DFT results

Q: What does hybrid DFT (HSE06) give for the InGa2As3(100) surface [C2] (18.4 Å thick)?
A: The electron affinity is 3.96 eV.

Task: estimate the BEEF-vdW result for the SrMg2As2(10-11) surface [P-3m1] (10.1 Å thick).
Answer: electron affinity 2.70 eV

Task: estimate the DFT (r2SCAN) result for the CdZn3S3Se(010) surface [Cm] (3.9 Å thick).
Answer: electron affinity 3.21 eV

Q: What does HSE06+D3 give for an atomically thin sheet of InSbS [C2/m] (4-layer stack)?
A: The electron affinity is 3.64 eV.